Computed values

When hexagonal SnKAs (space group P6_3/mmc) is calculated with LDA (remark: doubtful), the D(E) averaged from about 0.2 eV below to about 0.2 eV above EF is 0.507 states/eV per atom. We ran LDA (VWN) on monoclinic HfSSe (space group C2/m) (remark: doubtful: the gap is so narrow that the bands may be inverted) and found that its hole conductivity effective mass (directional harmonic mean) is 0.248 m₀. We ran PBE+SOC on cubic MoBaO3 (+3% (110) biaxial strain) and found that its calculated electronic band gap is 0.00 eV. When rhombohedral Ga5N4As (space group R3m) is calculated with PBE, the D(E) averaged from about 0.2 eV below to about 0.2 eV above EF is 0.130 states/eV per atom. When trigonal Sn2CGe (space group P3m1) is calculated with MACE-MPA-0 (machine-learned potential), the cell volume per atom is 22.2 Å³/atom. We ran r2SCAN on tetragonal ZnMn2Sr2As3 (space group I4mm) (remark: not the ground state; doubtful: it includes the strain energy of another functional's geometry) and found that its formation energy from the elements is -0.46 eV atom⁻¹. We ran PBE on tetragonal BiTaK2O6 (space group P4/mmm) (remark: doubtful) and found that its D(E) averaged from about 0.2 eV below to about 0.2 eV above EF is 0.221 states/eV per atom. When NaP (space group P4/mmm) is calculated with PBE, the D(E) averaged from about 0.2 eV below to about 0.2 eV above EF is 0.281 states/eV per atom. When a sheet of TaTe2 is calculated with PET-OMat-S (machine-learned potential), the lowest optical phonon frequency at Γ (imaginary shown as negative) is 107.0 1/cm. When Mg3ZnO4 (space group C2/m) is calculated with rigid-ion Morse (force field), the cell volume per atom is 9.4 Å³/atom. We ran optB88-vdW on phase III disodium sulfate and found that its hole conductivity effective mass (directional harmonic mean) is 3.611 m₀. When orthorhombic Zr2SrBaO6 (space group Amm2) is calculated with PBE, the calculated lowest direct band-gap energy E_dir is 3.582 eV. When ScGaAl2O6 (space group Cm) is calculated with PBEsol, the average Sc-site bond length (6 nearest neighbors) is 2.085 angstrom. When Mn2PtPd (space group Pmmm) is calculated with PBEsol (remark: doubtful: the run may have ended in a false, metastable or unconverged electronic or spin state), the D(E) averaged from about 0.4 eV below to about 0.4 eV above EF is 0.572 states/eV per atom. We ran RPBE on tetragonal Ti2PbBaO6 (space group P4/mmm) (remark: doubtful) and found that its hole conductivity effective mass (directional harmonic mean) is 1.570 m₀. When trigonal GeTiCSn (space group P3m1) (lattice parameters set to GeSiCSn values) is calculated with PBEsol (remark: doubtful), the D(E) averaged from about 0.2 eV below to about 0.2 eV above EF is 0.359 states/eV per atom.